Simulation summary

Within rev-vdW-DF2, the reaction CH3OH* → CH2OH* + H* on Mo(110) precovered with 1.7 PhEt per nm² (1.75 nm² cell, PhEt: ethylbenzene) (remark: this method missed its lab check on clean surfaces' barriers; the search may have missed a lower arrangement of the layer) is found to have a forward activation barrier from the adsorbed reactant of 0.62 eV and a reverse reaction barrier with respect to separately adsorbed products of 1.26 eV. the reaction Ru(Me-amd)2(CO)2* → Ru(Me-amd)(CO)2* + Me-amd* on Ru(10-11) (Me-amd: N,N'-dimethylacetamidinate) was studied in rev-vdW-DF2 (remark: this method missed its lab check; a lower path, on which other bonds change too, may exist), where its forward activation barrier from the adsorbed reactant equals 0.22 eV and its TS energy vs. gas-phase reactant equals -5.15 eV.